{"compound": "Sc2SeTe2", "system": "neutral tellurium monovacancy in a sheet, 35-atom supercell", "method": "DFT (PBE)", "remark": "doubtful", "work function φ [eV]": 4.67}